DFT results

| compound | space group | functional | calculated direct gap Eg^dir [eV] |
|---|---|---|---|
| BiSbCl2 | C2/m | hybrid DFT (HSE06) | 0.89 |
| LaGaN2 | I-42d | hybrid DFT (HSE06) | 3.20 |